{"compound": "B20 RuGe", "space_group": "P2₁3, No. 198", "system": "(001) face, 12.2-Å-thick slab", "method": "rev-vdW-DF2", "vacuum work function [eV]": 4.85}
{"compound": "LiFe₂ZnAs₂", "space_group": "P4mm, No. 99", "system": "point defect In(Li), 1 out of 4", "method": "PBE", "D(E) averaged from about 0.4 eV below to about 0.4 eV above E_F [states/eV per atom]": 0.631}
{"compound": "In₂SeS", "space_group": "R3m, No. 160", "method": "rev-vdW-DF2", "remark": "doubtful: it includes the strain energy of another functional's geometry", "enthalpy of formation [eV per atom]": -0.53}
{"compound": "GeC₃", "space_group": "P4̄m2, No. 115", "system": "point defect v(Ge)⁰, 32-atom host supercell", "method": "PBEsol", "mean outward relaxation of the nearest neighbours around the defect [angstrom]": -0.239, "maximum change in position of a host atom [angstrom]": 0.433}